Q: What does rev-vdW-DF2 with HSE06 band edges give for Ag replacing As in α-As2Se3 (Wyckoff site 4e with 3 Se neighbors at an average distance of 2.42 Å, chemical potentials set to those of the pure elements) (remark: not checked against measurements)?
A: The ΔHf (EF = E_VBM + Eg/2) is 1.28 eV and the equilibrium charge state for a mid-gap Fermi level is 0.00 e.

Q: What does DD-r2SCAN give for S replacing O paired with a H interstitial in monoclinic Ga2O3 (on O bonded to 3 Ga at 1.91 Å on average, magnetization 0 μB per cell at charge +3 and 1 μB per cell at charge +2) (remark: a lower electronic state was found; one charge is never the lowest (negative U); the pair isn't bound at some charges; one vibration describes it poorly; such values missed their lab check)?
A: The Huang–Rhys factor in charge state +3, starting from the geometry of charge state +2 is 47, the effective phonon energy at charge +3, +3/+2 configuration coordinate is 67 meV and the effective phonon energy at charge +2, +3/+2 configuration coordinate is 37 meV.

Q: What does binary-encounter-Bethe (BEB) theory on G0W0 levels//ωB97X-D3(BJ) give for gaseous Cu(PH3) (name: (phosphine)copper) (remark: not checked against measurements)?
A: The total ionization cross section at an incident electron energy of 50 eV is 9.61 Å², the total ionization cross section at an incident electron energy of 70 eV is 9.87 Å², the total ionization cross section at an incident electron energy of 100 eV is 9.59 Å², the total ionization cross section at an incident electron energy of 200 eV is 8.01 Å², the total ionization cross section at an incident electron energy of 500 eV is 5.20 Å² and the total ionization cross section at an incident electron energy of 1000 eV is 3.34 Å².

Q: What does r²SCAN give for GaSb (gallium antimonide) [F-43m] (with an isotropic external pressure maintained at 8 GPa)?
A: The unit cell dimension a is 5.905 Å.
Experiment gives GaSb (cubic, F-43m) at ambient pressure a = 6.09 Å (single crystal).

Q: What does LC-ωPBE-D3(BJ)/SMD//B3LYP-D4 give for the aqueous Ga–P oxidation reaction between Br2 and the Ga(OH)2(H2O)–PH2 molecular cluster model of GaP (3 additional explicit water molecules, 1 M etchant, stepwise oxidation) (remark: this method missed its lab check; no saddle was found, so a constrained structure stands in for it; includes the metal's uptake of water; the metal may hold too few waters)?
A: The Gibbs free energy change ΔG on going from the separated reactants to the second TS (Ga–P scission) at 25 °C is -153.8 kJ mol⁻¹.

Task: estimate the optB88-vdW//rev-vdW-DF2 result for the reaction SiH2I2* → SiH2I* + I* on Si-terminated MnP-type RhSi(011) (axes b < a < c) precovered with 12.6 Si per nm² (1.58 nm² cell) (remark: not checked against measurements; the search may have missed a lower arrangement of the layer).
Answer: reaction energy relative to isolated adsorbed species, without coadsorbate interactions -0.97 eV

Q: What does r²SCAN give for a Ga atom (bonded to 4 O; 3.20 Å from the defect) at an O vacancy holding two H (charge +2; as one H on metal and a hydroxyl; the missing O was bonded to 2 Ga and 1 Zn; nearest metals Zn at 1.7 Å, Ga at 1.8 Å, Ga at 3.0 Å, Ga at 3.1 Å and Ga at 3.6 Å) in amorphous Ga-Zn oxide (Ga:Zn = 1:1) (remark: such values missed their lab check; a learned potential made the glass; includes a lasting rearrangement of the glass)?
A: The C_Q(⁷¹Ga) is -9.4 MHz and the asymmetry parameter η of the electric field gradient tensor is 0.85.

Q: What does HSE give for C replacing O in HfZrO4 (hafnium zirconium oxide) [Pc] (2Hf+2Zr-coordinated O site (mean 2.19 Å), net spin polarization 1 μB in the -1 charge state and 0 μB in the -2 charge state) (remark: one charge is never the lowest (negative U); the host also self-traps holes; such barriers missed their lab check, and real ones can be far lower)?
A: The Marcus barrier height for hole trapping at the defect with charge -2 is 0.87 eV.

Q: What does rev-vdW-DF2 give for an ordered monolayer of the sulfonic acid C4H10O3S (R-SO3H → RSO3* + H*, R = butyl, H* on a surface anion) on bare rutile SnO2(110) (3.11 molecules per nm², 2 per cell) (remark: this kind of calculation missed its lab check; sensitive to the slab's thickness; such changes were mostly too negative)?
A: The ΔΦ (vacuum level shift, no band bending) is -1.47 eV.

Q: What does DD-PBE0 on HSE06 geometries give for Ca replacing Zr paired with Cl replacing O in monoclinic ZrO2 (charge -2, spin 1/2, on the O site with 3 Zr at a mean 2.09 Å, about C1 symmetry, nucleus: Zr with 7 O at 2.07 to 2.29 Å, 3.11 Å from the atom with the most spin) (remark: hardly checked against measurements for such a metal; much of the isotropic part may be the PAW potential's error; the isotropic part is numerically unsure by about 3 MHz; the orbital term is left out, and may be large; the isotropic part lacks core polarization)?
A: The ⁹¹Zr isotropic hyperfine coupling constant is 34.0 MHz.

Task: estimate the binary-encounter-Bethe (BEB) theory on G0W0 levels//ωB97X-D3(BJ) result for gaseous AlF2Br (name: bromodifluoroaluminium) (remark: not checked against measurements).
Answer: total ionization cross section at an incident electron energy of 12 eV 0.0156 Å², total ionization cross section at an incident electron energy of 15 eV 0.769 Å², total ionization cross section at an incident electron energy of 20 eV 2.54 Å², total ionization cross section at an incident electron energy of 30 eV 5.25 Å², total ionization cross section at an incident electron energy of 50 eV 7.58 Å² and total ionization cross section at an incident electron energy of 70 eV 8.21 Å²

Q: What does r2SCAN+rVV10 give for Mg/Mo co-doped rocksalt GaN with 12.5% Mg and 4.17% Mo on the cation sites (unstressed, disorder represented by a single Ga40Mg6Mo2N48 quasirandom cell)?
A: The volume per cation is 19.05 Å^3.

Task: estimate the r2SCAN+rVV10 result for the reaction W-O + H2S → W-SH + H-O of one molecule with one W-O bond in glassy WO3 (at a typical W–O–W linkage of 124°, breaking bond 1.81 Å, target W bonded to 4 O, leaving O to 2 W) (remark: this method missed its lab check on reaction energies; a learned potential made the glass; its cells are open ones, with large voids; the search is unsure in glasses with a metal; the attacked bond doesn't fully break).
Answer: reaction free energy (25 °C, 1 bar of each gas) 0.79 eV, reaction free energy (400 °C, 1 bar of each gas) 1.39 eV and reaction free energy (900 °C, 1 bar of each gas) 2.14 eV

Q: What does PBEsol on r2SCAN+rVV10 geometries give for a (10-10) slab in vacuum with 6 cation layers cleaved from bulk wurtzite AlN (space group P6_3mc) (unterminated 3×2 slab cell, 92 Å², 1 Lu replacing Al, dopants in the middle of the slab) (remark: not checked against measurements)?
A: The solution energy (taking up rock-salt LuN and giving off wurtzite AlN) is 1.646 eV per Lu and the size of the change in the vacuum-level discontinuity caused by doping is 0.06 eV.

Q: What does LDA on r2SCAN+rVV10 geometries give for a shorted capacitor of wurtzite AlN (0001) between Cr(001) electrodes (8 cation planes thick, bcc Cr strained to fit the film, abrupt single-domain model) (remark: the same calculation in HSE06 missed its lab check; sensitive to spin)?
A: The Φn (P pointing away from the interface) is 2.04 eV, the n-type Schottky barrier with polarisation pointing towards the interface is 2.04 eV, the φBp at the interface where P points from the electrode into the film is 2.29 eV and the hole Schottky barrier height with polarization pointing toward the interface is 2.29 eV.

Task: estimate the RPBE on r2SCAN geometries result for an extra Sn atom in amorphous Ni60Nb40 (relaxed from the largest voids, mean over sites) (remark: not checked against measurements; a learned potential made the glass; other atoms move most in some hops).
Answer: insertion energy at the transition state of the easiest hop, with respect to bulk Sn 1.87 eV